DFT results

## Au3AgSn3 (space group Cm, monoclinic), +1% (100) biaxial strain
SevenNet-l3i5 (machine-learned potential) results
average volume per atom: 23.1 Å³/atom

## Zr3Cu (space group Pm-3m, cubic)
optB88-vdW results
average volume per atom: 19.9 Å³/atom

## Mo2PtNiSi2 (space group F-43m, cubic)
PBEsol results
average volume per atom: 15.4 Å³/atom

## Mg5Y (space group P4/mmm)
MEAM (force field) results
remark: doubtful: it relaxed to a cell whose proportions differ from the given one's by over 8%
average volume per atom: 24.0 Å³/atom

## MgCdS2 (space group P-4m2, tetragonal)
SevenNet-0 (machine-learned potential) results
average volume per atom: 24.6 Å³/atom

## Sn5STe4 (space group Imm2, orthorhombic)
r2SCAN results
average volume per atom: 31.7 Å³/atom

## La2S2HF (space group P-6m2)
rSCAN results
average volume per atom: 18.8 Å³/atom

## Sn3CuNi2 (space group R-3c, rhombohedral)
r2SCAN results
average volume per atom: 17.4 Å³/atom

## Zr2InC MAX phase (space group P63/mmc)
r2SCAN results
average volume per atom: 18.4 Å³/atom

## LiBaYICl5 (space group P1)
PBEsol results
average volume per atom: 29.8 Å³/atom

## NbVNi12In2 (space group I4/mmm, tetragonal)
PET-OMat-S (machine-learned potential) results
average volume per atom: 12.4 Å³/atom

## Pt5Ag3 (space group R-3m, rhombohedral)
TM results
average volume per atom: 15.5 Å³/atom

## Zr4CoNi (space group I422)
r2SCAN results
average volume per atom: 18.2 Å³/atom

## La2PdNiSb2 (space group P-6m2, hexagonal)
r2SCAN results
average volume per atom: 24.7 Å³/atom

## Zr6CN4O (space group C2, monoclinic), +1.5% (001) biaxial strain
PET-OMat-S (machine-learned potential) results
average volume per atom: 12.6 Å³/atom

## Ir7Al3 (space group C2/m, monoclinic), -2% (010) biaxial strain
r2SCAN results
average volume per atom: 13.7 Å³/atom